Compound & Case & Method & Remark & Energy of the transition state relative to the gas-phase reactant [eV] \\
\hline
reaction MoH2Cp2* → MoH2(cyclo[CCHCHCHCH])(Cp)* + H* on Mo(110) & - & RPBE//rev-vdW-DF2 & it probably has a faster way to split & -1.33 \\
the reaction RhCl(PF3)2* → Rh(PF3)2* + Cl* on Rh(211) precovered with 5.6 Al per nm² & 1.78 nm² cell & r²SCAN+rVV10//rev-vdW-DF2 & the same calculation in rev-vdW-DF2 missed its lab check on clean surfaces' barriers; the slab's lower magnetic state isn't used & -4.24 \\
reaction Ru(dmbd)(CO)3* → Ru(CH3C(CH)C(CH2)CH3)(CO)3* + H* on Ru(10-15) precovered with 11.8 H per nm² & 1.69 nm² cell, dmbd: 2,3-dimethylbutadiene & optB88-vdW//rev-vdW-DF2 & the same calculation in rev-vdW-DF2 missed its lab check on clean surfaces' barriers & -1.50 \\
the reaction Ir(acac)3* → Ir(acac)2* + acac* on Ir(211) precovered with 1.1 acac per nm² & 1.82 nm² cell, acac: acetylacetonate & r²SCAN+rVV10//rev-vdW-DF2 & the same calculation in rev-vdW-DF2 missed its lab check on clean surfaces' barriers; any barrier to entering the layer is left out; DFT didn't follow the whole path & -2.12 \\
the reaction SiCl3N(C(CH3)(NCH3))(CH3)* → SiCl2N(C(CH3)(NCH3))(CH3)* + Cl* on Co/Si-terminated CoSi2(110) & - & r²SCAN+rVV10//rev-vdW-DF2 & the same calculation in rev-vdW-DF2 missed its lab check; the saddle is mainly another motion than the bond's breaking & -0.57 \\
I transfer to the surface (MoI₄* → MoI₃* + I*) on the Si-terminated (112) slab of tetragonal MoSi₂ with a preadsorbed Mo layer of 19.4 atoms nm⁻² & lateral cell area: 1.24 nm² & rev-vdW-DF2 & this method missed its lab check on clean surfaces' barriers; the barrier may be too high, as the path starts above the reactants' lowest state; the surface itself rearranges; the layer rearranges into a lower form than its reference; only an estimate, as no saddle converged; further bonds break past the saddle & -8.14 \\